In$_2$Al$_3$Sb$_5$ (I-4m2, tetragonal)
functional: r²SCAN+rVV10
formation energy per atom: -0.2 eV per atom

Y$_5$C$_3$ (R-3m, rhombohedral)
functional: r²SCAN
remark: the magnetic order is undecided
largest atomic magnetic moment: 0.08 Bohr magnetons
net magnetization: 0.09 T
abs(P(E$_F$)): 47 %